r2SCAN with the gap of HSE06, with independent particles gives Bi₂BaO₆ in P3̄1m a film's extinction coefficient k at 532 nm of 0.00 and a film's refractive index n at 532 nm of 2.06.
r2SCAN with the gap of HSE06, with independent particles gives ordered Ge₀.₅Si₀.₅S₂ in I4̄ a film's extinction coefficient k at 532 nm of 0.00 and a film's refractive index n at 532 nm of 2.42.
r2SCAN with the gap of HSE06, with independent particles gives In₂Sc₄O₉ in P3̄c1 a film's extinction coefficient k at 532 nm of 0.00 and a film's refractive index n at 532 nm of 2.05.
r2SCAN with the gap of HSE06, with independent particles gives rhombohedral AlBiO₃ a film's extinction coefficient k at 532 nm of 0.00 and a film's refractive index n at 532 nm of 2.38.
r2SCAN with the gap of HSE06, with independent particles gives BaLiAs in P6̄m2 a film's extinction coefficient k at 532 nm of 0.85 and a film's refractive index n at 532 nm of 3.58.
r2SCAN with the gap of HSE06, with independent particles predicts that Ca₃TeO₆ in P2₁/c has a film's extinction coefficient k at 532 nm of 0.00 and a film's refractive index n at 532 nm of 1.85.
r2SCAN with the gap of HSE06, with independent particles predicts that CaSr₂O₃ in P3̄m1 has a film's extinction coefficient k at 532 nm of 0.00 and a film's refractive index n at 532 nm of 1.86.
r2SCAN with the gap of HSE06, with independent particles predicts that TaTiGaO₆ in P4₂nm has a film's extinction coefficient k at 532 nm of 0.00 and a film's refractive index n at 532 nm of 2.30.